Computed values

At the PET-OMAD-S (machine-learned potential) level, TaVMoP₃ (P6̄) shows an E_f of -0.91 eV atom⁻¹.